We ran Stillinger-Weber (force field) on monoclinic CdZn₂SSe₂ in Cm (uniaxially strained by +2% along [100]) and found that its volume is 23.6 Å³/atom.
We ran optPBE-vdW on trigonal BaLaPt₂Bi₂ in P3̄m1 and found that its volume is 29.8 Å³/atom.